Calculated properties

## amorphous InGaZnO4 (cooled at 3 K/ps), O atom (bonded to 2 In and 2 Ga; to 2 In and 1 Ga without the defect; 2.92 Å from the defect) at interstitial H (charge -1; as H on metal; nearest metals In at 1.8 Å, Ga at 2.7 Å, Zn at 2.9 Å, Ga at 2.9 Å and In at 2.9 Å)
LAK on r²SCAN geometries results
remark: such values missed their lab check; a learned potential made the glass; usually not the lowest form at this charge; includes a lasting rearrangement of the glass
NQCC C_Q for ¹⁷O: -3.56 MHz